Calculations on an O atom (bonded to 3 In; 2.60 Å from the defect) at interstitial H (charge +1; as a hydroxyl; nearest metals In at 2.7 Å, In at 2.7 Å, In at 2.7 Å, In at 3.2 Å and In at 3.2 Å) in non-crystalline In–Ga–Zn oxide with [In]:[Ga]:[Zn] = 10:1:1 with DFT (r2SCAN) (remark: such values missed their lab check; a learned potential made the glass; the structure isn't a minimum in HSE06; the sign means little, as η is near 1) yield a quadrupole coupling C_Q of ¹⁷O of -4.22 MHz and a field-gradient asymmetry η of 0.99.

Calculations on an O atom (bonded to 2 In and 1 Zn; 2.99 Å from the defect) at an O vacancy holding one H (charge +1; as H on metal; the missing O was bonded to 2 In and 2 Zn; nearest metals Zn at 2.2 Å, Zn at 2.3 Å, In at 2.3 Å, In at 2.6 Å and In at 3.0 Å) in amorphous In-Zn oxide (In:Zn = 2:1) with DFT (r2SCAN) (remark: such values missed their lab check; a learned potential made the glass) yield a quadrupole coupling C_Q of ¹⁷O of 5.25 MHz and a field-gradient asymmetry η of 0.78.

With DFT (r2SCAN), we obtain for an O atom (bonded to 2 Ga and 2 Zn; 3.34 Å from the defect) at an O vacancy holding two H (charge 0; as two H on metals; the missing O was bonded to 4 Zn; nearest metals Zn at 1.6 Å, Zn at 1.8 Å, Zn at 2.3 Å, Zn at 2.6 Å and Zn at 3.4 Å) in amorphous Ga-Zn oxide (Ga:Zn = 1:2) (remark: such values missed their lab check; a learned potential made the glass) a quadrupole coupling C_Q of ¹⁷O of -3.47 MHz and a field-gradient asymmetry η of 0.21.

With LAK on r2SCAN geometries, we obtain for an O atom (bonded to 1 In, 2 Ga and 1 Zn; 3.07 Å from the defect) at interstitial H (charge +1; as a hydroxyl; nearest metals Ga at 2.5 Å, In at 2.7 Å, Ga at 2.9 Å, In at 3.1 Å and Zn at 3.1 Å) in amorphous InGaZnO$_{4}$ quenched at 3 K/ps (remark: such values missed their lab check; a learned potential made the glass) a quadrupole coupling C_Q of ¹⁷O of -2.67 MHz.

With LAK on r2SCAN geometries, we obtain for an O atom (bonded to 4 Zn; 3.17 Å from the defect) at an O vacancy holding one H (charge -1; as H on metal; the missing O was bonded to 4 Zn; nearest metals Zn at 1.7 Å, Zn at 1.8 Å, Zn at 1.9 Å, Zn at 2.1 Å and Zn at 3.2 Å) in In-Zn-O in the amorphous phase (In:Zn at. ratio 1:5) (remark: such values missed their lab check; a learned potential made the glass; it may ionize in a larger cell; metals trap two of the electrons, and in HSE06 such forms are almost never as stable as charge +1; the sign means little, as η is near 1) a quadrupole coupling C_Q of ¹⁷O of -1.44 MHz.

With HSE06 on r2SCAN geometries, we obtain for an O atom (bonded to 1 In and 2 Ga; 3.24 Å from the defect) at an O vacancy (charge 0; the missing O was bonded to 1 In and 2 Ga; nearest metals Ga at 1.5 Å, In at 1.9 Å, Ga at 2.4 Å, In at 3.2 Å and Ga at 3.6 Å) in In-Ga-O in the amorphous phase (In:Ga at. ratio 1:2) (remark: such values missed their lab check; a learned potential made the glass) a quadrupole coupling C_Q of ¹⁷O of 5.18 MHz.

Calculations on an O atom (bonded to 2 Ga and 2 Zn; 2.84 Å from the defect) at an O vacancy holding two H (charge 0; as two H on metals; the missing O was bonded to 2 Ga and 2 Zn; nearest metals Zn at 1.9 Å, Ga at 2.0 Å, Ga at 2.1 Å, Zn at 2.4 Å and Zn at 3.4 Å) in non-crystalline In–Ga–Zn oxide with [In]:[Ga]:[Zn] = 1:3:2 with LAK on r2SCAN geometries (remark: such values missed their lab check; a learned potential made the glass; the sign means little, as η is near 1) yield a quadrupole coupling C_Q of ¹⁷O of 2.20 MHz.

Calculations on an O atom (bonded to 4 In; 2.88 Å from the defect) at an O vacancy (charge 0; the missing O was bonded to 2 In and 1 Ga; nearest metals Ga at 1.6 Å, In at 1.8 Å, In at 2.5 Å, In at 3.3 Å and In at 3.5 Å) in non-crystalline In–Ga–Zn oxide with [In]:[Ga]:[Zn] = 4:1:1 with LAK on r2SCAN geometries (remark: such values missed their lab check; a learned potential made the glass) yield a quadrupole coupling C_Q of ¹⁷O of 1.33 MHz.

Calculations on an O atom (bonded to 2 Ga and 1 Zn at 1.83 to 1.98 Å) (the lower in coupling of 2 such) in Ga-Zn-O in the amorphous phase (Ga:Zn at. ratio 1:1) (melt-quench model no. 6, without defects) with HSE06 on r2SCAN geometries (remark: such values missed their lab check; a learned potential made the glass) yield a quadrupole coupling C_Q of ¹⁷O of 5.05 MHz.

Calculations on an O atom (bonded to 3 In at 2.09 to 2.14 Å) in In-Ga-O in the amorphous phase (In:Ga at. ratio 2:1) (melt-quench model no. 7, without defects) with HSE06 on r2SCAN geometries (remark: such values missed their lab check; a learned potential made the glass) yield a quadrupole coupling C_Q of ¹⁷O of 4.07 MHz.

With HSE06 on r2SCAN geometries, we obtain for an O atom (bonded to 2 In and 1 Ga; 3.23 Å from the defect) at an O vacancy holding one H (charge -1; as H on metal; the missing O was bonded to 2 In and 2 Ga; nearest metals Ga at 1.8 Å, In at 2.3 Å, In at 2.6 Å, Ga at 3.4 Å and Ga at 3.5 Å) in In-Ga-O in the amorphous phase (In:Ga at. ratio 3:1) (remark: such values missed their lab check; a learned potential made the glass; the structure isn't a minimum in HSE06; it may ionize in a larger cell; metals trap two of the electrons, and in HSE06 such forms are almost never as stable as charge +1; includes a lasting rearrangement of the glass) a quadrupole coupling C_Q of ¹⁷O of 6.66 MHz.

Calculations on an O atom (bonded to 2 In and 2 Zn; 3.74 Å from the defect) at interstitial H (charge -1; as H on metal; nearest metals Zn at 1.6 Å, Zn at 1.7 Å, Zn at 2.0 Å, Zn at 2.6 Å and Zn at 3.4 Å) in In-Zn-O in the amorphous phase (In:Zn at. ratio 1:3) with LAK on r2SCAN geometries (remark: such values missed their lab check; a learned potential made the glass; usually not the lowest form at this charge) yield a quadrupole coupling C_Q of ¹⁷O of 2.00 MHz.

With LAK on r2SCAN geometries, we obtain for an O atom (bonded to 1 Ga and 2 Zn; 3.10 Å from the defect) at an O vacancy (charge +2; the missing O was bonded to 1 Ga and 3 Zn; nearest metals Zn at 2.4 Å, Zn at 2.5 Å, Zn at 2.6 Å, Ga at 2.7 Å and In at 3.1 Å) in non-crystalline In–Ga–Zn oxide with [In]:[Ga]:[Zn] = 3:2:1 (remark: such values missed their lab check; a learned potential made the glass) a quadrupole coupling C_Q of ¹⁷O of 3.82 MHz.

Calculations on an O atom (bonded to 2 In and 2 Zn; to 2 In and 1 Zn without the defect; 3.50 Å from the defect) at interstitial H (charge -1; as a hydroxyl; nearest metals Zn at 2.3 Å, Zn at 2.4 Å, In at 2.6 Å, Ga at 2.6 Å and Ga at 2.7 Å) in non-crystalline In–Ga–Zn oxide with [In]:[Ga]:[Zn] = 2:3:1 with LAK on r2SCAN geometries (remark: such values missed their lab check; a learned potential made the glass; metals trap two of the electrons, and in HSE06 such forms are almost never as stable as charge +1; includes a lasting rearrangement of the glass) yield a quadrupole coupling C_Q of ¹⁷O of 2.16 MHz.

Calculations on an O atom (bonded to 1 In, 1 Ga and 1 Zn at 1.85 to 2.06 Å) in amorphous In-Ga-Zn oxide (In:Ga:Zn = 2:1:2) (defect-free, quenched sample 5) with DFT (r2SCAN) (remark: such values missed their lab check; a learned potential made the glass) yield a quadrupole coupling C_Q of ¹⁷O of 3.95 MHz and a field-gradient asymmetry η of 0.58.

With LAK on r2SCAN geometries, we obtain for an O atom (bonded to 2 In and 2 Zn; 3.16 Å from the defect) at an O vacancy (charge +2; the missing O was bonded to 4 In; nearest metals In at 1.7 Å, In at 2.5 Å, In at 2.7 Å, In at 2.7 Å and Zn at 3.5 Å) in In-Zn-O in the amorphous phase (In:Zn at. ratio 1:1) (remark: such values missed their lab check; a learned potential made the glass; the structure isn't a minimum in HSE06) a quadrupole coupling C_Q of ¹⁷O of 2.72 MHz.

Calculations on an O atom (bonded to 2 In and 2 Zn; 2.73 Å from the defect) at an O vacancy with one H 3.7 Å away (charge +1; as H on metal; the missing O was bonded to 3 In and 2 Zn; the metals nearest to the vacant site are Zn at 2.2 Å, In at 2.2 Å, In at 2.3 Å, In at 2.5 Å and Zn at 2.5 Å) in non-crystalline In–Ga–Zn oxide with [In]:[Ga]:[Zn] = 2:1:3 with HSE06 on r2SCAN geometries (remark: such values missed their lab check; a learned potential made the glass) yield a quadrupole coupling C_Q of ¹⁷O of 3.06 MHz.

With DFT (r2SCAN), we obtain for an O atom (bonded to 1 In and 3 Zn; 3.01 Å from the defect) at an O vacancy holding two H (charge +2; as one H on metal and a hydroxyl; the missing O was bonded to 1 Ga and 3 Zn; nearest metals Ga at 1.6 Å, Zn at 2.1 Å, Zn at 2.1 Å, Zn at 2.6 Å and In at 3.4 Å) in non-crystalline In–Ga–Zn oxide with [In]:[Ga]:[Zn] = 1:3:6 (remark: such values missed their lab check; a learned potential made the glass) a quadrupole coupling C_Q of ¹⁷O of 2.25 MHz and a field-gradient asymmetry η of 0.71.

With LAK on r2SCAN geometries, we obtain for an O atom (bonded to 4 Zn; 3.08 Å from the defect) at an O vacancy holding two H (charge 0; as two H on metals; the missing O was bonded to 1 Ga and 3 Zn; nearest metals Zn at 1.6 Å, Ga at 2.0 Å, Zn at 2.2 Å, Zn at 2.3 Å and Ga at 3.3 Å) in Ga-Zn-O in the amorphous phase (Ga:Zn at. ratio 1:5) (remark: such values missed their lab check; a learned potential made the glass) a quadrupole coupling C_Q of ¹⁷O of -1.76 MHz.

Calculations on an O atom (bonded to 2 In and 1 Zn; 2.08 Å from the defect) at interstitial H (charge +1; as a hydroxyl; nearest metals In at 2.6 Å, In at 2.7 Å, In at 2.8 Å, In at 2.9 Å and Ga at 3.1 Å) in non-crystalline In–Ga–Zn oxide with [In]:[Ga]:[Zn] = 4:2:3 with HSE06 on r2SCAN geometries (remark: such values missed their lab check; a learned potential made the glass) yield a quadrupole coupling C_Q of ¹⁷O of 4.62 MHz.

With DFT (r2SCAN), we obtain for an O atom (bonded to 1 Ga and 2 Zn; 3.45 Å from the defect) at an O vacancy (charge 0; the missing O was bonded to 2 Ga and 1 Zn; nearest metals Ga at 1.5 Å, Ga at 1.7 Å, Zn at 2.6 Å, Zn at 3.2 Å and Ga at 3.6 Å) in Ga-Zn-O in the amorphous phase (Ga:Zn at. ratio 2:1) (remark: such values missed their lab check; a learned potential made the glass) a quadrupole coupling C_Q of ¹⁷O of 4.97 MHz and a field-gradient asymmetry η of 0.50.

Calculations on an O atom (bonded to 3 Ga; 3.00 Å from the defect) at interstitial H (charge -1; as a hydroxyl; nearest metals Ga at 2.5 Å, Zn at 2.6 Å, Ga at 2.7 Å, Zn at 2.8 Å and Ga at 3.0 Å) in Ga-Zn-O in the amorphous phase (Ga:Zn at. ratio 5:1) with HSE06 on r2SCAN geometries (remark: such values missed their lab check; a learned potential made the glass; metals trap two of the electrons) yield a quadrupole coupling C_Q of ¹⁷O of 5.56 MHz.

Calculations on an O atom (bonded to 3 In and 1 Ga; 3.96 Å from the defect) at an O vacancy holding two H (charge +2; as one H on metal and a hydroxyl; the missing O was bonded to 2 In and 1 Ga; nearest metals Ga at 1.7 Å, In at 2.3 Å, In at 2.9 Å, In at 3.3 Å and Zn at 3.4 Å) in non-crystalline In–Ga–Zn oxide with [In]:[Ga]:[Zn] = 3:1:1 with HSE06 on r2SCAN geometries (remark: such values missed their lab check; a learned potential made the glass; includes a lasting rearrangement of the glass) yield a quadrupole coupling C_Q of ¹⁷O of -2.52 MHz.

With DFT (r2SCAN), we obtain for an O atom (bonded to 2 Ga; to 3 Ga without the defect; 2.41 Å from the defect) at an O vacancy (charge +2; the missing O was bonded to 3 Ga; nearest metals Ga at 1.4 Å, Ga at 2.0 Å, Ga at 2.3 Å, Ga at 2.7 Å and Ga at 3.3 Å) in amorphous Ga2O3 (remark: such values missed their lab check; a learned potential made the glass) a quadrupole coupling C_Q of ¹⁷O of -5.26 MHz and a field-gradient asymmetry η of 0.71.

Calculations on an O atom (bonded to 3 In and 1 Zn; 3.87 Å from the defect) at interstitial H (charge +1; as a hydroxyl; nearest metals Zn at 2.4 Å, In at 2.5 Å, In at 2.6 Å, In at 2.7 Å and In at 3.0 Å) in amorphous In-Ga-Zn oxide (In:Ga:Zn = 5:1:6) with LAK on r2SCAN geometries (remark: such values missed their lab check; a learned potential made the glass; the structure isn't a minimum in HSE06) yield a quadrupole coupling C_Q of ¹⁷O of 2.91 MHz.

With DFT (r2SCAN), we obtain for an O atom (bonded to 1 In and 3 Zn at 1.90 to 2.26 Å) in In-Zn-O in the amorphous phase (In:Zn at. ratio 1:2) (melt-quench model no. 6, without defects) (remark: such values missed their lab check; a learned potential made the glass) a quadrupole coupling C_Q of ¹⁷O of -2.12 MHz and a field-gradient asymmetry η of 0.58.

Calculations on an O atom (bonded to 1 In and 2 Ga; 3.08 Å from the defect) at an O vacancy (charge +2; the missing O was bonded to 1 In and 2 Ga; nearest metals Ga at 2.1 Å, In at 2.3 Å, Ga at 3.1 Å, Ga at 3.5 Å and In at 3.6 Å) in In-Ga-O in the amorphous phase (In:Ga at. ratio 1:5) with HSE06 on r2SCAN geometries (remark: such values missed their lab check; a learned potential made the glass) yield a quadrupole coupling C_Q of ¹⁷O of 6.19 MHz.

Calculations on an O atom (bonded to 3 In and 1 Zn at 2.01 to 2.24 Å) in In-Zn-O in the amorphous phase (In:Zn at. ratio 5:1) (melt-quench model no. 4, without defects) with DFT (r2SCAN) (remark: such values missed their lab check; a learned potential made the glass) yield a quadrupole coupling C_Q of ¹⁷O of 2.56 MHz and a field-gradient asymmetry η of 0.70.

Calculations on an O atom (bonded to 2 In and 1 Ga; 2.29 Å from the defect) at interstitial H (charge -1; as a hydroxyl; nearest metals Ga at 2.5 Å, Ga at 2.7 Å, In at 2.7 Å, In at 2.7 Å and Zn at 2.8 Å) in non-crystalline In–Ga–Zn oxide with [In]:[Ga]:[Zn] = 1:4:1 with DFT (r2SCAN) (remark: such values missed their lab check; a learned potential made the glass; metals trap two of the electrons, and in HSE06 such forms are almost never as stable as charge +1; includes a lasting rearrangement of the glass) yield a quadrupole coupling C_Q of ¹⁷O of 5.66 MHz and a field-gradient asymmetry η of 0.57.

Calculations on an O atom (bonded to 3 In at 2.09 to 2.16 Å) (the lower in coupling of 2 such) in am-In$_{2}$O$_{3}$ (melt-quench model no. 7, without defects) with DFT (r2SCAN) (remark: such values missed their lab check; a learned potential made the glass; the sign means little, as η is near 1) yield a quadrupole coupling C_Q of ¹⁷O of -3.20 MHz and a field-gradient asymmetry η of 1.